When h-BN strained by (+2, +2)% with C substituting for B at (-1,-1) and (-1,-2) and for N at (-1,-2) and (-1,0) is calculated with PBE, the Huang-Rhys factor S is 3.06, the Stark dipole is 18.2 D and the triplet above the ground state is 1.31 eV.